Nb2PtAl3 (space group #156) by r2SCAN+SOC -> mean atomic volume 16.4 Å3/atom
WMoC2 (space group #174) by HSE -> mean atomic volume 10.9 Å3/atom
Y4AgCd (space group #123) by MACE-MPA-0 (machine-learned potential) -> mean atomic volume 28.3 Å3/atom
antiperovskite Li3SeH by rSCAN -> mean atomic volume 12.3 Å3/atom
Fe3Al (space group Fm-3m) by EAM (force field) -> mean atomic volume 12.5 Å3/atom
PbSn2Te2Se (space group #5) by PET-OMAD-S (machine-learned potential) -> mean atomic volume 30.2 Å3/atom
MnMgC2O6 (space group #148) by HISS -> mean atomic volume 9.7 Å3/atom
MgAg2SnSe4 (space group #121), under biaxial strain of +1% in the (100) plane by GGA-PBEsol -> mean atomic volume 26.9 Å3/atom